DFT results

Crystal, Space group, Method, Result
ordered InSb0.5As0.5, "P3m1, No. 156", DFT (r2SCAN), mass density 5.561 g/cm^3; average nearest-neighbour interatomic distance 2.700 angstrom; unit-cell edge length a 4.468 angstrom; c 7.362 angstrom; average distance from the Sb site to its 4 nearest neighbors 2.800 angstrom
Sr4CdO5 (strontium cadmium oxide), "I4/mmm, No. 139", DFT (r2SCAN), mass density 5.509 g/cm^3; average nearest-neighbour interatomic distance 2.444 angstrom; unit-cell edge length a 3.607 angstrom; c 25.15 angstrom; average distance from the Cd site to its 6 nearest neighbors 2.490 angstrom